Simulation summary

monoclinic Mn$_{2}$O$_{8}$Sn$_{3}$ (C2/m) by r2SCAN+U → density 5.83 g/cm³, energy above competing phases 57 meV/atom
hexagonal HfNZr$_{2}$ (P6$_{3}$/mmc) by r2SCAN+rVV10 → density 8.78 g/cm³, cohesive energy 6.86 eV/atom, states at Fermi level 0.799 per eV per atom
orthorhombic GaNiY (Pnma) by DFT (r2SCAN) → density 6.75 g/cm³, energy above competing phases -28 meV/atom, cohesive energy 4.53 eV/atom, states at Fermi level 0.60 per eV per atom
trigonal Nb$_{2}$Ru (P$\bar{3}$m1) by DFT (r2SCAN) → density 9.71 g/cm³, energy above competing phases -8 meV/atom, cohesive energy 6.66 eV/atom, states at Fermi level 0.42 per eV per atom